tetragonal PtRhB2 in I-4m2, at 3 GPa
functional: PBEsol+DMFT
maximum long-time d-shell magnetic moment in the paramagnetic phase: 0.105 μB
maximum equal-time d-shell moment: 1.252 μB
m*/m_band: 1.090

trigonal GaAl2P2As in P3m1
functional: r²SCAN
cell parameter a: 3.914 Å
unit-cell parameter c: 9.583 Å
mass per unit volume: 3.402 g/cc
nearest-neighbor distance averaged over all atoms: 2.380 Å

Ti3Mo3N4 in P4mm
functional: PET-OMat-S (machine-learned potential)
lowest optical phonon frequency at Γ (imaginary shown as negative): 73.47 cm^-1

trigonal ordered Mg0.5Zn0.5O in P3m1, -2% biaxial strain in the (0001) plane
functional: rigid-ion Morse (force field)
cell volume per atom: 11.7 Å^3/atom

triclinic Nb4W in P-1
functional: HSE12s
N(E) within ~0.4 eV of E_F: 0.990 states/eV per atom

trigonal Ni2Ga2Al in P-3m1
functional: TPSS
N(E) within ~0.2 eV of E_F: 0.275 states/eV per atom

orthorhombic ordered NbMo0.5W0.5 in Imm2
functional: HSE
cell volume per atom: 16.5 Å^3/atom

cubic RhIn2 in Fm-3m
functional: HSE
remark: doubtful: it includes the strain energy of another functional's geometry
formation enthalpy: -0.45 eV/atom

kawazulite (Bi2Te2Se)
functional: GFN1-xTB (tight binding)
lowest optical phonon frequency at Γ (imaginary shown as negative): 41.80 cm^-1

Ta2CSi in Pmc21
functional: GGA-PBEsol
B_0: 185 GPa

tetragonal PH4Br in P4/nmm
functional: DFT-LDA
calculated E_g: 3.91 eV

cubic RbK2P in Fm-3m
functional: GGA-PBEsol
conduction-band effective mass: 0.15 m_0

hexagonal LuYPd4Al2 in P-6m2
functional: r²SCAN
electron-phonon resistivity at 300 K: 15.2 uOhm cm

rhombohedral CGe2Si2 in R3m
functional: GGA-PBEsol
Θ_D (elastic): 426.4 K

rhombohedral Co2NiAl2 in R3m
functional: GGA-PBEsol
lowest optical phonon frequency at Γ (imaginary shown as negative): 187.0 cm^-1

orthorhombic V4ReMo3 in Fmmm
functional: HSE
calculated E_g: 0.00 eV